Simulation summary

Within harmonic transition-state theory on r2SCAN+rVV10//rev-vdW-DF2, the surface reaction cyclo[CH(SiI3)CHCHCHCH]* → (Cp)* + SiI3* over Ni/Si-terminated NiSi(010), axis setting b < a < c (remark: the same calculation in rev-vdW-DF2 missed its lab check on barriers) is found to have a log10 of the rate constant of the forward reaction in s⁻¹ at 200 °C of 0.8, a log10 of the rate constant of the forward reaction in s⁻¹ at 300 °C of 3.1, a log10 of the rate constant of the forward reaction in s⁻¹ at 400 °C of 4.7 and a reactive sticking coefficient at 300 °C (log10) of 0.0.
Within harmonic transition-state theory on rev-vdW-DF2, the reaction SiH3N(CH3)2* → N(CH3)2* + SiH3* on Si-terminated CoSi2(111) precovered with 2.7 Me-amd per nm² (1.49 nm² cell, Me-amd: N,N'-dimethylacetamidinate) (remark: this method missed its lab check on clean surfaces' barriers; an adsorbed state may be short-lived; the layer has a lower arrangement that the search missed; the layer rearranges into a higher form than its reference, and a lower one may exist; only an estimate, as no saddle converged; may be too fast, as any rise to the separated fragments isn't counted) is found to have a log10 of the rate constant of the forward reaction in s⁻¹ at 200 °C of -1.4, a log10 of the rate constant of the forward reaction in s⁻¹ at 300 °C of 0.6 and a log10 of the rate constant of the forward reaction in s⁻¹ at 400 °C of 2.0.
the reaction Sc(Me-amd)Cp2* → ScCp2* + Me-amd* on Al/Sc-terminated Al3Sc(111) precovered with 2.0 (Cp) per nm² (2.03 nm² cell, Me-amd: N,N'-dimethylacetamidinate) was studied in harmonic transition-state theory on optB88-vdW//rev-vdW-DF2 (remark: the same calculation in rev-vdW-DF2 missed its lab check on clean surfaces' barriers; the barrier may be too high, as the path starts above the reactants' lowest state; the layer rearranges into a higher form than its reference, and a lower one may exist; DFT didn't follow the whole path; may be too fast, as any rise to the separated fragments isn't counted), where its log10 of the rate constant of the forward reaction in s⁻¹ at 200 °C equals -17.8, its log10 of the rate constant of the forward reaction in s⁻¹ at 300 °C equals -12.9, its log10 of the rate constant of the forward reaction in s⁻¹ at 400 °C equals -9.5 and its log10 of the reactive sticking probability at 300 °C, assuming no blocking by the layer equals -20.7.
Within harmonic transition-state theory on r2SCAN+rVV10//rev-vdW-DF2, the reaction HCOOH* → HCO* + OH* on Rh(111) precovered with 1.3 (Cp) per nm² (1.57 nm² cell) (remark: the same calculation in rev-vdW-DF2 missed its lab check on clean surfaces' barriers; the slab's lower magnetic state isn't used) is found to have a log10 of the rate constant of the forward reaction in s⁻¹ at 200 °C of 10.0, a log10 of the rate constant of the forward reaction in s⁻¹ at 300 °C of 10.3, a log10 of the rate constant of the forward reaction in s⁻¹ at 400 °C of 10.5 and a log10(k_rev/s⁻¹) at 300 °C, per site at unit coverages of 7.8.